Compound; Symmetry; Case; Method; Remark; Result
orthorhombic intermetallic TaWNiAl5; No. 25; -; HSE; -; "mean density of states in a window of roughly ±0.2 eV centred on EF 0.330 states/eV per atom; arithmetic mean of the Voigt and Reuss shear moduli 92.36 GPa; VRH Young's modulus 232.1 GPa; polycrystalline Poisson's ratio ν (Hill average) 0.256; longitudinal sound velocity vl (polycrystalline) 5.978 km s⁻¹; transverse sound velocity vt of the polycrystalline aggregate 3.422 km s⁻¹"
orthorhombic PtNO2F6; No. 65; -; TM; -; "mean density of states in a window of roughly ±0.2 eV centred on EF 0.611 states/eV per atom; spin polarization around the Fermi energy -83.90 %; maximum atom-resolved spin moment 0.467 μ_B"
orthorhombic intermetallic Cu3Ag; No. 59; -; HSE; -; mean density of states in a window of roughly ±0.2 eV centred on EF 0.247 states/eV per atom
Ca2Zn5Al2; P4/mmm; on the lattice of Ca2Ag5Al2; optB88-vdW; doubtful; mean density of states in a window of roughly ±0.2 eV centred on EF 0.431 states/eV per atom